{"formula": "PtMoSi", "sg": "Pnma, orthorhombic", "xc": "DFT-r2SCAN", "occupation n_4d per Mo atom": 5.4, "centre of gravity of the occupied Mo 4d states with respect to the Fermi energy [eV]": -2.57, "occupation n_5d per Pt atom": 8.9, "centre of gravity of the occupied Pt 5d states with respect to the Fermi energy [eV]": -4.93, "occupation n_3p per Si atom": 2.8, "centre of gravity of the occupied Si 3p states with respect to the Fermi energy [eV]": -4.90}